Compound & Case & Functional & Remark & Result \\
\hline
Cl impurity in the Σ5 (001) twist GB of bcc Mo & one solute atom per 0.99 nm² & r2SCAN & this method missed its lab check & segregation energy at the most stable site, relative to a substitutional site in bulk Mo (negative = favorable segregation) -2.18 eV \\
Re at the coincidence interface of Mo(110) with TiN(001) & substituting on the most open Mo site, one solute atom per 0.84 nm², matched at 12:10 surface cells, rotated by 26.2°, TiN strained by -1.9% and -4.1% & r2SCAN & not checked against measurements; an idealized interface, with no sites tried inside the TiN & segregation energy ΔE$_{seg}$ from a bulk Mo substitutional site (negative if bound) 0.14 eV \\